First-principles data

mBEEF run on K2CaCdSb2 [#115], Sn substituting for Sb (Sn_{Sb}), substitution level 1/8 finished: net spin moment of the cell = 1 μB, largest spin moment on one atom = 0.317 μB
DFT-HSE06 run on Ru2AlP [#63], (100)-oriented surface, thickness t = 6.1 Å finished: calculated band gap = 0.0 eV
HSE06+D3(BJ) run on VSn4S3Se7 [#156], In substituting for Sn (In_{Sn}) (site 2 of 4), substitution level 1/12 finished: density of states within about 0.4 eV of the Fermi level = 0.261 states/eV per atom, spin polarisation near the Fermi level = 11.25 %, largest spin moment on one atom = 1.923 μB
SOGGA run on TiCrCl6, sheet finished: ionization potential = 5.0 eV
DFT-HSE06 run on ordered Mg0.25Cd0.75S [#115], Cl substituting for S (Cl_{S}) (next to 2 Cd and 2 Mg), substitution level 1/16 finished: calculated widest gap near the Fermi level = 2.317 eV, calculated gap between filled and empty levels = 0.000 eV
TM run on Au5Ag [#189] finished: density of states within about 0.2 eV of the Fermi level = 0.299 states/eV per atom
DFT-PBEsol run on CrNbCN [#123], neutral O in an interstitial position (O_{i}), supercell size: 32 atoms, reference: pure elements finished: formation energy = 1.5 eV
r2SCAN+SOC run on Au2Sb [#194] finished: volume = 22 Å³ per atom
N12 run on RuRh4 [#12], neutral Rh vacancy (V_{Rh}), 30-atom host supercell, Rh-rich regime (remark: doubtful: it includes the strain energy of another functional's geometry) finished: formation energy = 2.4 eV
HSE12s run on Ta4Ru2NiPdSn4 [#82] finished: shear modulus (Hill average) = 81.14 GPa, Young's modulus (Hill average) = 211.6 GPa, highest zone-centre vibration of the computed cell = 251.8 cm⁻¹, Poisson's ratio (Hill average) = 0.304, longitudinal speed of sound in a polycrystal = 5.015 km/s, transverse speed of sound in a polycrystal = 2.662 km/s
DFT-PBEsol run on CrAl2, thin (001)-oriented layer, ≈12-Å-thick layer finished: work function = 4.6 eV
WC run on Pd2Au3In8 [#65], (100)-oriented surface, thickness t = 9.2 Å finished: density of states within about 0.2 eV of the Fermi level = 0.421 states/eV per atom